[PBE+D3(BJ)] ZnSnAs2 (space group R3m): E_f = -0.10 eV atom⁻¹; vs experiment: ZnSnAs2 (I-42d): formation enthalpy -58.6 kJ/mol
[HSEsol] Sr3Ti2SnO9 (space group P-3m1, #164): calculated band gap = 3.99 eV
[SevenNet-l3i5 (machine-learned potential)] CuSbOSe (space group R3m, #160), at 8 GPa: atomic volume = 17.1 Å³ per atom
[MACE-MPA-0 (machine-learned potential)] W4Ti3 (space group I4mm, #107): E_f = 0.22 eV atom⁻¹